Within DFT-r2SCAN, Ta4Ge3Sn (R3m) is found to have a DOS within ~0.2 eV of EF of 0.649 states/eV per atom.
Within WC, rhombohedral Ag₂BaSn (R-3m) is found to have a DOS within ~0.2 eV of EF of 0.340 states/eV per atom and a mean Fermi velocity ⟨vF⟩ of 6.999 10⁵ m/s.
Within DFT (LDA), Zr3MnO (Pm-3m) is found to have a DOS within ~0.2 eV of EF of 0.912 states/eV per atom, a spin polarization near the Fermi level of -14.23 % and a maximum local spin moment of 3.160 μB.
Within HSEsol+SOC, hexagonal AlMgY (P6₃/mmc) is found to have a DOS within ~0.2 eV of EF of 0.434 states/eV per atom.
Within optB88-vdW, InGa2B2Bi5 (R3m) is found to have a DOS within ~0.2 eV of EF of 0.190 states/eV per atom.
Within DFT (LDA), Ni5SbTe2 (I4/mmm) (at 8 GPa) is found to have a DOS within ~0.2 eV of EF of 0.649 states/eV per atom.
tetragonal AuIn₃Ti₄ (P4/mmm) (with the lattice vectors of Zr₄AuIn₃) was studied in DFT-r2SCAN, where its DOS within ~0.2 eV of EF equals 0.948 states/eV per atom.
Within DFT (LDA), InGa2BAs4 (R3m) (-1.6% biaxial strain in the (0001) plane) is found to have a DOS within ~0.2 eV of EF of 0.035 states/eV per atom.
Within DFT-HSE06, V2NbMoSi4 (Pmm2) is found to have a DOS within ~0.2 eV of EF of 0.396 states/eV per atom.
Within BLYP, MoNi2Ga (P4/mmm) is found to have a DOS within ~0.2 eV of EF of 0.918 states/eV per atom.
Within vdW-DF-cx, rhombohedral As₄B₂Ga₃N (R3m) is found to have a DOS within ~0.2 eV of EF of 0.064 states/eV per atom.
Within DFT-PBEsol, tetragonal ordered AgIn₂.₅Al₀.₅ (I4/mmm) is found to have a DOS within ~0.2 eV of EF of 0.457 states/eV per atom, an elastic stiffness constant C11 of 60.46 GPa, an elastic stiffness constant C12 of 60.19 GPa, an elastic stiffness constant C13 of 51.45 GPa, an elastic stiffness constant C33 of 75.51 GPa and an elastic stiffness constant C44 of 2.62 GPa.